Pt2Pd3Ni3 (Pmmm, #47) was studied in SevenNet-l3i5 (machine-learned potential), where its arithmetic mean of the Voigt and Reuss shear moduli equals 67.84 GPa, its Hill Young's modulus EH equals 182.4 GPa, its Poisson's ratio (Hill) equals 0.345, its polycrystalline P-wave velocity equals 4.641 km/s, its isotropic aggregate VS equals 2.260 km/s and its Debye temperature ΘD from the average sound velocity equals 314.9 K.
Within PET-OMat-S (machine-learned potential), Co4NiCu (P3m1, #156) is found to have an arithmetic mean of the Voigt and Reuss shear moduli of 81.65 GPa, a Hill Young's modulus EH of 211.9 GPa, an elastic tensor component C11 of 302.5 GPa, an elastic tensor component C12 of 135.2 GPa, an elastic tensor component C13 of 91.39 GPa and an elastic tensor component C33 of 327.1 GPa.
Within PET-MAD-S 1.6 (machine-learned potential), LiAgPb2S3 (Cm, #8) (on the lattice of NaLiPb2S3) is found to have an arithmetic mean of the Voigt and Reuss shear moduli of 14.25 GPa, a Hill Young's modulus EH of 35.11 GPa, a Poisson's ratio (Hill) of 0.232, a polycrystalline P-wave velocity of 2.690 km/s, an isotropic aggregate VS of 1.589 km/s and a Debye temperature ΘD from the average sound velocity of 176.3 K.
Within DFT (PBEsol), NaBa2O6Br (Fm-3m) is found to have an arithmetic mean of the Voigt and Reuss shear moduli of 52.21 GPa, a Hill Young's modulus EH of 131.3 GPa, an elastic tensor component C11 of 163.1 GPa, an elastic tensor component C12 of 53.99 GPa and an elastic tensor component C44 of 50.72 GPa.
Within DFT (PBEsol), AgIn2AsSe2 (I-4m2, #119) is found to have an arithmetic mean of the Voigt and Reuss shear moduli of 17.34 GPa, a Hill Young's modulus EH of 47.03 GPa, an elastic tensor component C11 of 84.48 GPa, an elastic tensor component C12 of 32.30 GPa, an elastic tensor component C13 of 46.75 GPa and an elastic tensor component C33 of 68.48 GPa.
Ga2CuAgO4 (P-6m2, #187) was studied in MACE-MPA-0 (machine-learned potential), where its arithmetic mean of the Voigt and Reuss shear moduli equals 52.51 GPa, its Hill Young's modulus EH equals 139.3 GPa, its elastic tensor component C11 equals 203.9 GPa, its elastic tensor component C12 equals 75.05 GPa, its elastic tensor component C13 equals 74.80 GPa and its elastic tensor component C33 equals 394.6 GPa.
Within PET-OMat-S (machine-learned potential), Nb10Si6C (P-31m, #162) is found to have an arithmetic mean of the Voigt and Reuss shear moduli of 105.6 GPa, a Hill Young's modulus EH of 266.6 GPa, an elastic tensor component C11 of 358.6 GPa, an elastic tensor component C12 of 132.4 GPa, an elastic tensor component C13 of 98.81 GPa and an elastic tensor component C33 of 312.5 GPa.
Within PET-OMat-S (machine-learned potential), Sr2AuCuP2 (P-6m2, #187) is found to have an arithmetic mean of the Voigt and Reuss shear moduli of 35.92 GPa, a Hill Young's modulus EH of 90.47 GPa, an elastic tensor component C11 of 132.5 GPa, an elastic tensor component C12 of 44.03 GPa, an elastic tensor component C13 of 38.02 GPa and an elastic tensor component C33 of 78.50 GPa.
Within SevenNet-l3i5 (machine-learned potential), Ti3Fe4Sn (P4/mmm) is found to have an arithmetic mean of the Voigt and Reuss shear moduli of 63.31 GPa, a Hill Young's modulus EH of 172.2 GPa, an elastic tensor component C11 of 317.2 GPa, an elastic tensor component C12 of 149.0 GPa, an elastic tensor component C13 of 156.8 GPa and an elastic tensor component C33 of 287.0 GPa.
Mg2In3GaO8 (R-3m) was studied in SevenNet-0 (machine-learned potential), where its arithmetic mean of the Voigt and Reuss shear moduli equals 53.35 GPa, its Hill Young's modulus EH equals 141.5 GPa, its elastic tensor component C11 equals 215.8 GPa, its elastic tensor component C12 equals 102.3 GPa, its elastic tensor component C13 equals 90.12 GPa and its elastic tensor component C33 equals 222.0 GPa.
Within DFT (PBEsol), Au5NiAs (P4/mmm, #123) (remark: doubtful) is found to have an arithmetic mean of the Voigt and Reuss shear moduli of 25.82 GPa, a Hill Young's modulus EH of 72.96 GPa, a Poisson's ratio (Hill) of 0.413, a polycrystalline P-wave velocity of 3.361 km/s, an isotropic aggregate VS of 1.296 km/s and a Debye temperature ΘD from the average sound velocity of 169.3 K.
CsYS2 (P63/mmc) was studied in MACE-MPA-0 (machine-learned potential), where its arithmetic mean of the Voigt and Reuss shear moduli equals 25.35 GPa, its Hill Young's modulus EH equals 62.99 GPa, its elastic tensor component C11 equals 75.06 GPa, its elastic tensor component C12 equals 23.71 GPa, its elastic tensor component C13 equals 21.73 GPa and its elastic tensor component C33 equals 82.52 GPa.